Simulation summary

With harmonic transition-state theory on RPBE//rev-vdW-DF2, we obtain for the elementary step NH$_{3}$* → NH$_{2}$* + H* on I-covered Mo(321) with 6.3 preadsorbed I atoms per nm² (surface cell area 1.11 nm²) (remark: the barrier may be too high, as the path starts above the reactants' lowest state; the layer rearranges into a higher form than its reference, and a lower one may exist) a log10 of the forward rate constant in s⁻¹ (200 °C) of -0.7, a log10 of the forward rate constant in s⁻¹ (300 °C) of 1.5, a log10 of the forward rate constant in s⁻¹ (400 °C) of 3.0 and a log10 of the backward rate constant in s⁻¹ (300 °C, per site at unit coverages) of -2.9.